HSE06 gives TiV2Mo (110) [F-43m] (film 4.3 angstroms in thickness) a work function φ of 4.4 eV.

PBEsol predicts that Ti4NbCo5 [P4/mmm] has a DOS spin polarization near E_F of 20.34 % and a maximum atom-resolved spin moment of 0.837 Bohr magnetons.

HSE06 predicts that Cu2Bi2HfO4SeS [Cmcm] (remark: doubtful: it includes the strain energy of another functional's geometry) has an energy of mixing ΔE_mix (reference states: Cu2Bi2HfO4Se2 and Cu2Bi2HfO4S2, both in space group I4/mmm) of 2.759 meV atom⁻¹.

r2SCAN predicts that a neutral vacancy on the Cu sublattice (site 2 of 3) in Cu4Te2S [P21/m] (28-atom supercell, elemental reference states) has an energy of formation of 0.5 eV.

In the lab, Mg2Ge (antifluorite, Fm-3m) shows a band gap of 0.54 eV (298 K, indirect). r2SCAN gives Mg2Ge [P-62m] a theoretical VBM–CBM gap of 0.0 eV.

PBEsol+DMFT gives Ta3NbC2N2 [Pmm2] a largest lasting magnetic moment of any d shell in the paramagnetic regime of 0.068 Bohr magnetons, a maximum instantaneous local moment of a d shell of 1.638 Bohr magnetons and a quasiparticle mass enhancement of 1.026.

HSE06 predicts that the (0001) surface of K2Na2HgAs2 [R-3m] (9.4 Å film) has a theoretical smallest valence-to-conduction band gap at the same k-point of 1.244 eV.

r2SCAN gives Mg3Pd2In [P4/mmm] an atomic volume of 18 Å³/atom.

LDA predicts that Sn4SeSTe2 [Pm] has a ΔH_f of -0.3 eV per atom.

BEEF-vdW gives Zr5C4N (001) [Immm] (film 16.4 angstroms in thickness) (remark: doubtful: it includes the strain energy of another functional's geometry) a surface energy γ of 3.3 J/m2.

r2SCAN predicts that a Pt-on-Co substitution in LaCoIr [Imma] (Pt doping level: 12.5%) has an average DOS within approximately ±0.4 eV of the Fermi level of 0.972 states/eV per atom.

PBEsol gives InSnI3 [R-3] a ΔH_f of -0.6 eV per atom.

PBEsol predicts that MgNiO3 [R-3] (remark: without LO-TO splitting) has an ω_max(Γ) of 669 cm^-1.

r2SCAN+D4 gives Ba2HgO2Br2 (010) [C2/m] (film 6.4 angstroms in thickness) a VBM depth below vacuum of 5.1 eV.

LDA gives a Ga-on-Zn substitution in a sheet of ZnIn2Se4 (substituted fraction x = 1/4) (remark: doubtful) a work function φ of 5.5 eV.

HSE06 gives NbAuAl [P63/mmc] a theoretical VBM–CBM gap of 0.0 eV.